Simulation summary

We ran r2SCAN+rVV10 on IrS4 (space group P2_1/c) (at a temperature of 300 K) and found that its frequency at which the normalised accumulated lattice thermal conductivity for 100 nm crystallites reaches 50% is 62 cm-1 and its frequency at which the normalised accumulated lattice thermal conductivity for 100 nm crystallites reaches 90% is 124 cm-1.